First-principles data

[LAK on r2SCAN geometries] amorphous In-Zn oxide (In:Zn = 1:5), O atom (bonded to 1 In and 3 Zn; 2.79 Å from the defect) at interstitial H (charge +1; as a hydroxyl; nearest metals Zn at 2.3 Å, Zn at 2.4 Å, Zn at 2.5 Å, Zn at 2.5 Å and Zn at 2.8 Å) (remark: such values missed their lab check; a learned potential made the glass): C_Q(¹⁷O) = -1.70 MHz
[r²SCAN] Ca-doped InAs (F-43m, 6.25% of In sites substituted, 1.1×10²¹ cm⁻³), periodic array of neutral dopants, at the undoped r2SCAN+rVV10 lattice, no spin-orbit coupling (remark: not checked against measurements): Fermi level depth below the valence band maximum (undoped host, rigid-band approximation, same hole concentration) = 0.282 eV, D(EF) for rigid bands of the pure host at matched hole density = 6.3e+21 per eV per cm³